Computed values

Formula & Symmetry & Method & Remark & Heat of formation [eV/atom] \\
\hline
vanadium diphosphide & C2/m, monoclinic & rVV10 & doubtful: it includes the strain energy of another functional's geometry & -0.50 \\